{"compound": "orthorhombic ZrHf3O8(100) surface", "space_group": "No. 65", "system": "6.8 Å thick film", "method": "r2SCAN", "VBM depth below vacuum [eV]": 7.74}